DFT results

Formula, Space group, Case, Functional, Remark, Result
Pt4B, R-3m, "(0001) surface, 5.3 Å film", DFT (PBEsol), -, computed VBM–CBM gap 0.00 eV
WIr3, #59, -, HSE06 hybrid DFT, doubtful: it includes the strain energy of another functional's geometry, E_f -0.39 eV per atom